## GeSbTe in Pnna, sheet, 2 layers
HISS results
ionization potential: 5.64 eV

## Lu2O2Se in P-3m1, (11-20) surface, 3.7 Å film
HSE12 results
ionization potential: 5.79 eV

## ordered In₀.₈Ga₀.₂As (112̄0) in R3m, 4.2 Å thin film
PBEsol results
ionization potential: 5.15 eV

## AgZnVO4, (100) film, about 8 Å thick
HISS results
ionization potential: 8.45 eV

## PbFe₂HfO₆ (lead iron hafnium oxide) in Pmn2₁, (010)-oriented surface, 11.1 Å thin film
r²SCAN+rVV10 results
remark: not the ground state
ionization potential: 5.42 eV

## KBiSeTe in R3m, (11-20) surface, 8.7 Å film
HISS+SOC results
ionization potential: 4.95 eV

## CaH₂F₄ (010) in Fddd, 12.6 Å thin film
PBEsol results
ionization potential: 8.72 eV

## FeMoO₄Cl in P4/nmm, freestanding sheet, 2L
HSE06 results
remark: not the ground state
ionization potential: 9.16 eV

## MgSnSi₂O₆, neutral Mg-on-Si antisite defect in a sheet, 30 atoms/cell
revTPSS results
remark: doubtful
ionization potential: 4.11 eV

## HfSnPtSe6 in R3, sheet, 2 layers
rVV10 results
ionization potential: 5.86 eV

## Cd₅OS₄ (100) in I4̄m2, 6.1 Å thin film
r2SCAN results
remark: doubtful: the cells may differ in a second way, such as a distortion that only some of them made, so their differences needn't come from the stated change
ionization potential: 5.76 eV

## SiS₂ (110) in Pna2₁, 13.9 Å thin film
LDA results
ionization potential: 6.42 eV

## Ba₂TbNbO₆ (barium terbium niobium oxide) in I4/m, (100)-oriented surface, 11.9 Å thin film
r2SCAN results
ionization potential: 3.38 eV

## K₄AgCl₅ (potassium silver chloride) in I4, (110)-oriented surface, 13.5 Å thin film
HSE06 results
ionization potential: 5.51 eV

## Y₅SbBi₄ (100) in Immm, 4.4 Å thin film
PBEsol results
ionization potential: 4.21 eV

## Pb₂SnS₃ (lead tin sulfide) in Pmmn, (010)-oriented surface, 18.6 Å thin film
BLYP results
ionization potential: 4.07 eV

## Hf2ZrS4Se2, sheet
SCAN results
ionization potential: 6.45 eV

## MgZn₂Se₂Te (100) in Imm2, 6.2 Å thin film
r2SCAN results
ionization potential: 5.87 eV

## K2NaCrH6 in Fm-3m, (110) surface, 8.5 Å film
r2SCAN results
ionization potential: 4.69 eV

## Ag₂SiAs₂ (110) in I4̄2d, 9.6 Å thin film
r2SCAN results
ionization potential: 5.22 eV

## SnGeS3 in P21/c, sheet, 1 layer
r²SCAN+rVV10 results
ionization potential: 5.86 eV

## In3AsS3 in Cm, (010) surface, 10.1 Å film
rMS-RPBEl results
ionization potential: 5.64 eV

## Ag₃AsS₄ (100) in Pmn2₁, 3.9 Å thin film
r²SCAN+D3(BJ)-ATM results
ionization potential: 5.63 eV

## TiTaO₄ (titanium tantalum oxide) in P2/c, (001)-oriented surface, 5.0 Å thin film
r²SCAN+SOC results
ionization potential: 4.24 eV